[LAK ΔSCF on r²SCAN geometries] indium gallium oxide (amorphous, 1 In per 5 Ga), Ga atom (neighbours O at 1.85, 1.86, 1.89, 1.91 and 2.05 Å; nearest metal Ga at 2.79 Å; 2.59 Å from the defect) at interstitial H (charge +1; as a hydroxyl; nearest metals Ga at 2.3 Å, Ga at 2.6 Å, Ga at 2.8 Å, Ga at 2.8 Å and Ga at 2.8 Å) (remark: not checked against measurements; a learned potential made the glass; without the cell's charged background, about 0.2 eV higher per unit of positive charge): XPS chemical shift ΔEb of the Ga 2p level relative to its mean in the defect-free film = 0.35 eV
[HSE06 ΔSCF on r²SCAN geometries] cuprite (Cu2O), complex formed by a magnesium dopant on a copper site and a copper monovacancy, charge 0, atom: Mg with 4 O at 1.99 to 2.00 Å, part of the defect (remark: such values missed their lab check, which had only other elements; the frozen core may make Mg's shifts 10 to 20% too large): Mg 2p core-level shift with respect to Mg_Cu in the +1 charge state = -0.91 eV